PW6B95-D3(BJ)//ωB97X-D3(BJ) run on the reactant complex of the gas-phase ligand exchange NbH3Cl2 + BH3 → NbH4Cl + BH2Cl, singlet (remark: not checked against measurements) finished: enthalpy relative to the separated reactants at 298 K = -183.7 kJ/mol
PW6B95-D3(BJ)//ωB97X-D3(BJ) run on the reactant complex of the gas-phase protolysis Ru(acac)2(CO)2 + N2H4 → Ru(NH2NH)(acac)(CO)2 + Hacac, singlet; Hacac: acetylacetone (enol), acac: acetylacetonate (remark: not checked against measurements) finished: enthalpy relative to the separated reactants at 298 K = -26.9 kJ/mol
PBE0-D3(BJ)//ωB97X-D3(BJ) run on intermediate species in the vapor-phase ligand exchange of MoH(O)2Br with BH3 producing MoH2(O)2 and BH2Br, in the singlet state, with the new bonds and those yet to be cleaved (remark: not checked against measurements) finished: enthalpy relative to the separated reactants at 298 K = -93.1 kJ/mol
PBE0-D3(BJ)//ωB97X-D3(BJ) run on gas-phase SiHCl2CH3 + Al(CH3)3 ligand-exchange product complex before dissociation into SiHCl(CH3)2 and Al(CH3)2Cl, multiplicity: singlet (remark: not checked against measurements) finished: enthalpy relative to the separated reactants at 298 K = -126.9 kJ/mol
PBE0-D3(BJ)//ωB97X-D3(BJ) run on entrance-channel complex of the gas-phase Al(CH3)2(OH) + H2O → Al(CH3)(OH)2 + CH4 protolysis, multiplicity: singlet (remark: not checked against measurements) finished: enthalpy relative to the separated reactants at 298 K = -71.6 kJ/mol
r2SCAN-D4//ωB97X-D3(BJ) run on gas-phase InCl3 + SiH2I2 ligand-exchange product complex before dissociation into InCl2I and SiH2ClI, multiplicity: singlet (remark: not checked against measurements) finished: enthalpy relative to the separated reactants at 298 K = -76.8 kJ/mol
ωB97M-V//ωB97X-D3(BJ) run on reactant complex of the gas-phase protolysis Ir(Me-amd)(CO)2 + HCl → IrCl(CO)2 + HMe-amd, singlet; HMe-amd: N,N'-dimethylacetamidine, Me-amd: N,N'-dimethylacetamidinate (remark: not checked against measurements) finished: enthalpy relative to the separated reactants at 298 K = -30.1 kJ/mol
r2SCAN-D4//ωB97X-D3(BJ) run on product complex of the gas-phase ligand exchange Ta((CH3)3CN)(N(CH3)2)3 + BCl3 → Ta((CH3)3CN)(N(CH3)2)2Cl + BCl2N(CH3)2, multiplicity: singlet (remark: not checked against measurements) finished: enthalpy relative to the separated reactants at 298 K = -254.6 kJ/mol
ωB97M-V//ωB97X-D3(BJ) run on the product complex of the gas-phase abstraction Ga(CH3)3 + NH2 → Ga(CH2)(CH3)2 + NH3, doublet (remark: not checked against measurements) finished: enthalpy relative to the separated reactants at 298 K = -96.7 kJ/mol
PW6B95-D3(BJ)//ωB97X-D3(BJ) run on intermediate of the gas-phase reaction Ru(C2H5)Cp(CO)2 + C6H5OH → Ru(OC6H5)Cp(CO)2 + C2H6, singlet, in which the incoming O or N is bound to a CO's carbon; second reactant: a molecular model of a phenolic hydroxyl; surface modeled: an oxidised carbon mask, or a resist (remark: not checked against measurements) finished: enthalpy relative to the separated reactants at 298 K = 65.8 kJ/mol
r2SCAN-D4//ωB97X-D3(BJ) run on product complex of the gas-phase reaction Al(CH3CH(CH3)O)(CH3)2 + SiCl(OSiH3)3 → Al(CH3CH(CH3)O)(CH3)Cl + Si(CH3)(OSiH3)3, singlet; second reactant: a molecular model of a chloride; surface modeled: silica (remark: not checked against measurements) finished: enthalpy relative to the separated reactants at 298 K = -184.3 kJ/mol
r2SCAN-D4//ωB97X-D3(BJ) run on the reactant complex of the gas-phase abstraction Pt(acac)2 + O → Pt(CH3C(O)CHC(CH2)O)(acac) + OH, triplet; acac: acetylacetonate (remark: not checked against measurements) finished: enthalpy relative to the separated reactants at 298 K = -44.0 kJ/mol